Simulation summary

Formula; Symmetry; Case; Theory; Mean strain normal to the load axis [%]
ZrSnS2Se2; P3m1; -1% uniaxial strain along [1-100]; PBE+D3(BJ); 0.230